With r2SCAN, we obtain for a substitutional fluorine impurity at the chlorine site (F_Cl) (14-fold site) in YH6Cu3O6Cl3 (No. 164) (substitution level 1/6) (remark: not the ground state) a lattice constant a of 6.728 Å, a lattice parameter c of 5.480 Å, a mean distance between the dopant and its 14 nearest neighbours of 2.742 Å and a relative variation of the volume per atom of -2.934 %.
With HISS, we obtain for a substitutional hafnium impurity at the yttrium site (Hf_Y) in a sheet of Y2CI2 (substitution level 1/14) a theoretical maximum gap around the Fermi energy of 1.416 eV and a theoretical energy gap between occupied and unoccupied states of 0.000 eV.
With PBEsol, we obtain for an Ag2CdSiS3Te(0 1 0) slab (No. 8) (3.9 Å thick layer) a surface energy per unit area of 0.38 J m⁻².
Calculations on a neutral Zn-on-Cd antisite in MgCdZnSe3 (P63mc) (36-atom cell) with PBEsol yield a theoretical maximum gap around the Fermi energy of 1.018 eV and a theoretical energy gap between occupied and unoccupied states of 1.018 eV.
Calculations on a substitutional nickel impurity at the copper site (Ni_Cu) in SrYCuSeTe2 (No. 63) (substitution level 1/6) with r2SCAN yield a lattice constant a of 4.265 Å, a b-axis lattice constant of 14.42 Å, a lattice parameter c of 10.80 Å, a mean distance between the dopant and its 4 nearest neighbours of 2.562 Å and a relative variation of the volume per atom of -0.225 %.
With PBEsol, we obtain for Ge substituting for Ga (site 1 of 2) in MgScGa6 (P4/mmm) (1 in 24) a DOS near E_F (about ±0.4 eV) of 0.401 states/eV per atom.
Calculations on a TiCuGeSi(1 0 0) slab (No. 129) (7.2 Å thick layer) with PBEsol yield a surface energy per unit area of 2.06 J m⁻².
With HISS, we obtain for an InSnBr3(11-20) slab (No. 161) (15.9 Å thick layer) a valence band maximum below the vacuum level of 6.13 eV.
Calculations on β-GaSe (No. 194) with r²SCAN+rVV10 yield a lattice constant a of 3.755 Å and a lattice parameter c of 16.18 Å. As measured, it has a = 3.755, c = 15.94 Å (hexagonal).
With HSE06, we obtain for a substitutional zirconium impurity at the titanium site (Zr_Ti) in Ti2Ga (No. 139) (substitution level 1/18) a DOS near E_F (about ±0.4 eV) of 0.422 states/eV per atom.
Calculations on a MnCo3B2(1 1 0) slab (No. 42) (7.2 Å thick layer) with HSE03 yield a theoretical bandgap of 0.00 eV.
With r2SCAN, we obtain for a substitutional hafnium impurity at the copper site (Hf_Cu) in B2 PdCu (substitution level 1/16) a DOS near E_F (about ±0.4 eV) of 0.423 states/eV per atom.